Calculated properties

At the r2SCAN meta-GGA level, C5 Sc1 Ta4 in R-3m, #166 shows a Re(ε) at 633 nm of -1.3 and an imaginary dielectric function ε2(633 nm) of 8.7.
According to r2SCAN meta-GGA, Zr2TiZnC in P4/mmm has a Re(ε) at 633 nm of 7.4 and an imaginary dielectric function ε2(633 nm) of 19.
At the r2SCAN meta-GGA level, Ga1 Pd8 Sb2 in C2/m, #12 shows a Re(ε) at 633 nm of -5.8 and an imaginary dielectric function ε2(633 nm) of 19.
At the r2SCAN meta-GGA level, Ba3 Pd3 Zn1 in Cmcm, #63 shows a Re(ε) at 633 nm of -0.74 and an imaginary dielectric function ε2(633 nm) of 12.
At the r2SCAN meta-GGA level, Ca1 In4 La1 Pd2 in Amm2, #38 shows a Re(ε) at 633 nm of -0.14 and an imaginary dielectric function ε2(633 nm) of 19.
According to r2SCAN meta-GGA, Ca3 Ga1 Zn8 in R3m, #160 has a Re(ε) at 633 nm of -25 and an imaginary dielectric function ε2(633 nm) of 22.
According to r2SCAN meta-GGA, Al1 Au1 Y1 in P-62m, #189 has a Re(ε) at 633 nm of -2.0 and an imaginary dielectric function ε2(633 nm) of 19.
According to r2SCAN meta-GGA, Al1 Ir1 Zr4 in I422, #97 has a Re(ε) at 633 nm of -4.8 and an imaginary dielectric function ε2(633 nm) of 18.
According to r2SCAN meta-GGA, Ag1 Au4 Ca3 in P4/mmm, #123 has a Re(ε) at 633 nm of -8.7 and an imaginary dielectric function ε2(633 nm) of 15.
According to r2SCAN meta-GGA, ordered Hf1.5Zr0.5Ge in Fmm2, #42 has a Re(ε) at 633 nm of 4.8 and an imaginary dielectric function ε2(633 nm) of 15.
According to r2SCAN meta-GGA, VMoP2 in Imm2 has a Re(ε) at 633 nm of 8.1 and an imaginary dielectric function ε2(633 nm) of 24.
At the r2SCAN meta-GGA level, Ba2MgZn4In3 in P-4m2 shows a Re(ε) at 633 nm of -1.9 and an imaginary dielectric function ε2(633 nm) of 20.
At the r2SCAN meta-GGA level, Lu1 Pt2 Si2 in I4/mmm, #139 shows a Re(ε) at 633 nm of -4.0 and an imaginary dielectric function ε2(633 nm) of 13.
At the r2SCAN meta-GGA level, Ca1 Fe1 Sn3 in I4mm, #107 shows a Re(ε) at 633 nm of 0.10 and an imaginary dielectric function ε2(633 nm) of 26.
At the r2SCAN meta-GGA level, Au6 Ca1 Zn4 in P-6m2, #187 shows a Re(ε) at 633 nm of -21 and an imaginary dielectric function ε2(633 nm) of 13.
According to r2SCAN+rVV10, Ca9Sb3N2 in P-3m1 has a Re(ε) at 633 nm of 2.8 and an imaginary dielectric function ε2(633 nm) of 4.3.
At the r2SCAN meta-GGA level, CeNi5B2 in Immm shows a Re(ε) at 633 nm of -7.9 and an imaginary dielectric function ε2(633 nm) of 31.
According to r2SCAN meta-GGA, WFe4Ir in F-43m has a Re(ε) at 633 nm of 2.8 and an imaginary dielectric function ε2(633 nm) of 40.
According to r2SCAN+rVV10, Ac2 C2 I1 in C2/c, #15 has a Re(ε) at 633 nm of 4.9 and an imaginary dielectric function ε2(633 nm) of 8.9.
At the r2SCAN meta-GGA level, B18 La2 Sr1 in P4/mmm, #123 shows a Re(ε) at 633 nm of 4.8 and an imaginary dielectric function ε2(633 nm) of 1.1.
According to r2SCAN meta-GGA, Ca2RhGa in P21/m has a Re(ε) at 633 nm of -2.2 and an imaginary dielectric function ε2(633 nm) of 12.
According to r2SCAN meta-GGA, Mn1 Ni3 in C2/m, #12 has a Re(ε) at 633 nm of -5.4 and an imaginary dielectric function ε2(633 nm) of 20.
At the r2SCAN meta-GGA level, Cu1 In1 Mg1 in P-62m, #189 shows a Re(ε) at 633 nm of -7.5 and an imaginary dielectric function ε2(633 nm) of 27.
According to r2SCAN meta-GGA, Cr2Co3Zn in P4/mmm has a Re(ε) at 633 nm of 11 and an imaginary dielectric function ε2(633 nm) of 36.
At the r2SCAN meta-GGA level, Au1 V6 in R-3, #148 shows a Re(ε) at 633 nm of -1.8 and an imaginary dielectric function ε2(633 nm) of 25.
At the r2SCAN meta-GGA level, ZrFe4Au in F-43m shows a Re(ε) at 633 nm of -5.8 and an imaginary dielectric function ε2(633 nm) of 26.
According to r2SCAN+rVV10, Ba5 I1 Te4 in Immm, #71 has a Re(ε) at 633 nm of 4.2 and an imaginary dielectric function ε2(633 nm) of 0.13.
According to r2SCAN meta-GGA, B1 La1 Pt3 in Imma, #74 has a Re(ε) at 633 nm of 1.1 and an imaginary dielectric function ε2(633 nm) of 19.
According to r2SCAN meta-GGA, ordered Sr0.5Ca0.5Sn3 in P-6m2, #187 has a Re(ε) at 633 nm of -16 and an imaginary dielectric function ε2(633 nm) of 26.
According to r2SCAN meta-GGA, Al1 Ca2 Pt7 Si3 in I-4m2, #119 has a Re(ε) at 633 nm of -0.98 and an imaginary dielectric function ε2(633 nm) of 26.
According to r2SCAN meta-GGA, ordered Zr0.5Ti1.5Mo in P4/mmm, #123 has a Re(ε) at 633 nm of -1.9 and an imaginary dielectric function ε2(633 nm) of 23.
According to r2SCAN meta-GGA, Nd1 Pt1 Sn1 in Pnma, #62 has a Re(ε) at 633 nm of 0.18 and an imaginary dielectric function ε2(633 nm) of 12.